{"compound": "cubic spinel CdIn₂O₄", "system": "+1% strain along [001], no Poisson relaxation", "method": "DFT-HSE06", "average nearest-neighbour interatomic distance [Å]": 2.189, "min. Cd–1NN distance [Å]": 2.211, "longest Cd–neighbour distance in the first coordination sphere [Å]": 2.211}
{"compound": "Al₄HfNi₅", "space_group": "P4/mmm", "method": "MACE-MPA-0 (machine-learned potential)", "mean atomic volume [Å^3/atom]": 12.8}
{"compound": "As₇P₅Ru₃", "space_group": "P1", "system": "+1% [010] uniaxial strain", "method": "DFT-r2SCAN", "remark": "doubtful", "mean high-frequency relative permittivity": 17.61, "long-wavelength refractive index n∞ averaged over polarisation directions": 4.197}
{"compound": "HfOTi₂", "space_group": "Cmmm", "method": "DFT-PBEsol", "transverse sound velocity vt of the polycrystalline aggregate [km/s]": 3.437, "Debye temperature derived from elastic moduli [K]": 469.6}
{"compound": "LuScGe2O7", "space_group": "C2", "method": "DFT-PBEsol", "bulk modulus B [GPa]": 138}
{"compound": "BaAuIn3", "space_group": "I4mm", "system": "+2% biaxial strain in the (110) plane, other dimensions held", "method": "DFT-r2SCAN", "electronic density of states near the Fermi level (within about 0.2 eV) [states/eV per atom]": 0.389, "strain energy per atom [meV/atom]": 7.809, "avg. in-plane stress (+ = tension) [GPa]": 2.120}
{"compound": "Ca₂MgRh₃", "space_group": "R3̄m", "method": "PET-OMat-S (machine-learned potential)", "mean atomic volume [Å^3/atom]": 19.0}
{"compound": "LuNbO₄", "space_group": "P4/nbm", "method": "DFT-r2SCAN", "average electron effective mass [m0]": 3.37}